According to harmonic transition-state theory on optB88-vdW//rev-vdW-DF2, the reaction Ru(acac)2(CO)2* → Ru(acac)2(CO)* + CO* on Ru(10-15) precovered with 4.1 CH3 per nm² (1.69 nm² cell, acac: acetylacetonate) (remark: the same calculation in rev-vdW-DF2 missed its lab check on clean surfaces' barriers; may be too fast, as any rise to the separated fragments isn't counted) has a log10 of the forward rate coefficient in s⁻¹ at 200 °C of 11.8, a log10 of the forward rate coefficient in s⁻¹ at 300 °C of 12.0 and a log10 of the forward rate coefficient in s⁻¹ at 400 °C of 12.2.